Computed values

Compound & Case & Method & Remark & Stable charge with the Fermi level at the VBM of 4H-SiC [e] & Stable charge with the Fermi level at the CBM of 4H-SiC [e] \\
\hline
Si vacancy near the SiO$_2$/4H-SiC(1-100) interface & 3.7 Å into the 4H-SiC from interface 1, at a site bonded to 4 C & TASK & one site in one model; shallow levels aren't counted; the defect moves or rebonds away from this site & 2 & -3 \\